First-principles data

## the reaction Si2H6* → 2 SiH3* on Mo(110) precovered with 10.7 O per nm², 1.12 nm² cell
r²SCAN+rVV10//rev-vdW-DF2 results
remark: not checked against measurements; the layer rearranges into a higher form than its reference, and a lower one may exist; an adsorbate has partly split; an adsorbed state may be short-lived; it may split as it lands; the layer has a lower arrangement that the search missed
reaction energy with each species adsorbed separately: -1.68 eV

## reaction Al(CH3CH(CH2)CH3)2(iPr-amd)* → Al(CH3CH(CH2)CH3)(iPr-amd)* + CH3CH(CH2)CH3* on Al/Ni-terminated NiAl(110), iPr-amd: N,N'-diisopropylacetamidinate
r²SCAN+rVV10//rev-vdW-DF2 results
remark: this method puts whole depositions too far uphill
reaction energy with each species adsorbed separately: -0.58 eV

## AlH2(CH3)(ads) → AlH(CH3)(ads) + H(ads) on Al-terminated θ-phase CuAl2(001)
optB88-vdW//rev-vdW-DF2 results
remark: this method puts whole depositions too far uphill
reaction energy with each species adsorbed separately: 0.13 eV

## bare TiN(100) surface, reaction MoCl5 → MoCl4* + Cl* at a full inhibitor layer of pivalic acid (bound by tBuCOOH → C5H9O2* + ½ H2; 3.9 per nm²), less one molecule per cell,, 1.78 nm² cell
rev-vdW-DF2//r²SCAN+rVV10 results
remark: not checked against measurements; a product has no bond to the surface, and might desorb
ΔE_r for forming the adsorbed products from the non-interacting reactants: -1.63 eV